Na2Bi2SO3 in Imm2
functional: HSE06@PBE
calculated smallest valence-to-conduction band gap at the same k-point: 2.225 eV